## hydrogen-covered germanium (110) surface, reaction SiH3CH3(g) + H* → SiH2CH3* + H2(g) (exchange with a surface group; the two bonds swap partners) at a surface Ge atom, 1.36 nm² cell
r²SCAN+rVV10 results
zero-point vibrational energy (ZPVE) correction to the barrier height, measured from the adsorbed state: -0.04 eV
zero-point energy correction to the transition-state energy relative to the separated reactants: -0.01 eV
zero-point energy correction to the adsorption energy before reaction: 0.03 eV
zero-point energy correction to the reaction energy from the separated reactants to the separated products: -0.10 eV